Calculated properties

Formula & Symmetry & Method & Electronic density of states near the Fermi level (within about 0.2 eV) [states/eV per atom] & Degree of spin polarisation around E$_F$ [%] & Voigt–Reuss–Hill shear modulus [GPa] & Young's modulus (Voigt–Reuss–Hill average) [GPa] & Largest atomic spin magnetic moment [μ_B] & Hill-averaged Poisson ratio \\
\hline
BiEu$_2$Sb$_2$ & Immm & r2SCAN & 1.227 & 74.53 & 24.95 & 63.07 & 6.870 & 0.264 \\